Simulation summary

We ran PBEsol+U on zinc pyrophosphate [P21/c, #14] and found that its calculated Eg^dir is 4.519 eV.